With PBE, we obtain for beta-NaFeO2-type zinc germanium nitride (remark: doubtful: it includes the strain energy of another functional's geometry) a formation energy of -0.29 eV atom⁻¹. Calculations on ordered Na0.5Li0.5Ta0.25Nb0.75O3 in R3, No. 146 with MACE-MPA-0 (machine-learned potential) yield a formation energy of -2.66 eV atom⁻¹. With LDA, we obtain for GeSiCSn in P3m1 (remark: doubtful: it includes the strain energy of another functional's geometry) a formation energy of 0.40 eV atom⁻¹. Calculations on PdPt3As8 in R-3, No. 148 with r2SCAN yield a formation energy of -0.55 eV atom⁻¹. Calculations on ordered Si0.5Ge0.5 in C2/c, No. 15 with LDA (remark: doubtful: it includes the strain energy of another functional's geometry) yield a formation energy of 0.14 eV atom⁻¹. Calculations on spinel Cu2GeO4 in I41/amd with PBE+D3 (remark: doubtful: it includes the strain energy of another functional's geometry) yield a formation energy of -0.94 eV atom⁻¹. With PBE+D3(BJ), we obtain for a two-dimensional (2D) nanosheet of CdBiO2Cl in P21/m, No. 11 (layer count 1) a formation energy of -1.11 eV atom⁻¹. With PBE, we obtain for Sb3Se8 in R-3 (remark: doubtful: it relaxed to a cell whose proportions differ from the given one's by over 8%) a formation energy of -0.05 eV atom⁻¹. With MACE-MPA-0 (machine-learned potential), we obtain for ordered Sc0.5In0.5N in P4/mmm, No. 123 a formation energy of -0.80 eV atom⁻¹. Calculations on a two-dimensional (2D) nanosheet of ordered W0.5Mo0.5SeTe in Pm, No. 6 (layer count 1) with LDA (remark: doubtful: it includes the strain energy of another functional's geometry) yield a formation energy of -0.28 eV atom⁻¹. Calculations on Cs2NaScF6 in P4/mmm, No. 123 with PBE yield a formation energy of -3.27 eV atom⁻¹. With WC, we obtain for KP2 in Fd-3m, No. 227 (remark: doubtful: it includes the strain energy of another functional's geometry) a formation energy of 0.05 eV atom⁻¹. With PBEsol, we obtain for wurtzite ZnO in P63mc a formation energy of -1.46 eV atom⁻¹. Measurements on it find a formation enthalpy of -348.3 kJ/mol (zincite, 298 K). Calculations on MgY2NiCu in Cmmm, No. 65 with PBE yield a formation energy of -0.33 eV atom⁻¹. With SevenNet-l3i5 (machine-learned potential), we obtain for Au5InSn6 in C2/m a formation energy of -0.15 eV atom⁻¹. Calculations on a two-dimensional (2D) nanosheet of ordered InTe0.5Se0.5 with PBE (remark: doubtful: it includes the strain energy of another functional's geometry) yield a formation energy of -0.42 eV atom⁻¹. With rev-vdW-DF2, we obtain for Nb2SeS3Br4 in Cm, No. 8 (remark: doubtful: it includes the strain energy of another functional's geometry) a formation energy of -1.04 eV atom⁻¹. Calculations on In3AsP2 in Cmc21 with r2SCAN (remark: doubtful: it includes the strain energy of another functional's geometry) yield a formation energy of -0.38 eV atom⁻¹. Calculations on rock-salt RbBr in Fm-3m with SevenNet-l3i5 (machine-learned potential) yield a formation energy of -1.85 eV atom⁻¹. When it is measured, the formation enthalpy is -389.2 kJ/mol (298 K). With PBE, we obtain for Sn3PtSe2S6 in R-3m, No. 166 (remark: doubtful: it includes the strain energy of another functional's geometry) a formation energy of -0.37 eV atom⁻¹. Calculations on LaLuY2O6 in Pm, No. 6 with vdW-DF (remark: doubtful: it includes the strain energy of another functional's geometry) yield a formation energy of -3.81 eV atom⁻¹. Calculations on ordered Ba0.5Sr0.5F2 in Pmn21, No. 31 with PBE yield a formation energy of -3.83 eV atom⁻¹. Calculations on HfZr3Se8 in P-3m1 with PET-OMat-S+D3(BJ) (machine-learned potential) yield a formation energy of -1.35 eV atom⁻¹. Calculations on B20 osmium monosilicide with SevenNet-0+D3(BJ) (machine-learned potential) yield a formation energy of -0.54 eV atom⁻¹. Experimentally, it has a formation enthalpy of -0.338 eV/atom (298 K). Calculations on Cu2ZrP2 in P-3m1, No. 164 with PBEsol yield a formation energy of -0.73 eV atom⁻¹. Calculations on a sheet of TaSnSe4 in P2/m (1 layer) with LDA (remark: doubtful: it includes the strain energy of another functional's geometry) yield a formation energy of -0.46 eV atom⁻¹. Calculations on Li2BiAsO6 in R3, No. 146 with PBE yield a formation energy of -1.38 eV atom⁻¹. With PET-OMAD-S (machine-learned potential), we obtain for wurtzite AlP in P63mc a formation energy of -0.56 eV atom⁻¹. Experimentally, AlP (zincblende, F-43m) has a formation enthalpy of -164.4 kJ/mol (298.15 K). Calculations on SrC2N2S2 in C2/c, No. 15 with PET-OMat-S (machine-learned potential) yield a formation energy of -0.54 eV atom⁻¹. Calculations on Co3Au in Pm-3m, No. 221 with PET-OMat-S (machine-learned potential) yield a formation energy of 0.15 eV atom⁻¹. With PBE, we obtain for Sn4SeS7 in R3m (remark: doubtful: it includes the strain energy of another functional's geometry) a formation energy of -0.29 eV atom⁻¹. Calculations on Al7P2As2Sb3 in R3m, No. 160 with MACE-MPA-0 (machine-learned potential) yield a formation energy of -0.33 eV atom⁻¹.